NiCaBN (P4/nmm); DFT-r2SCAN; V/N 11.7 Å3/atom
GaCu2S3 (Cc); DFT-HSE06; crystal density 4.36 g/cc; E_hull (compound itself excluded from the hull) 55 meV/atom
Cu3InO6 (Cmmm); r2SCAN+U with the gap of HSE06, with independent particles; optical constant k of the film at 193 nm 0.79; n_film(193 nm) 1.21
Zr2CN (R-3m); optB86b-vdW; formation energy from the elements -1.51 eV/atom
ordered Sr0.2Ca0.8O (C2/m); DFT-r2SCAN; optical dielectric constant calculated with r2SCAN 3.53
Ti2Bi5O12(11-1) surface (C2/m); DFT-r2SCAN; specific surface energy 0.45 J/m2
SnSb2Te4 (R-3m); vdW-DF-cx; crystal density 6.52 g/cc; E_hull (compound itself excluded from the hull) 2 meV/atom; electronic density of states at the Fermi level N(E_F) 0.00 per eV per atom [measured: density = 6.493 g/cm³ (trigonal, calculated from lattice parameters)]
kyawthuite (bismuth antimonate) (C2/c); strained cells' levels (r2SCAN, without spin-orbit coupling); conduction-band deformation potential 7.0 eV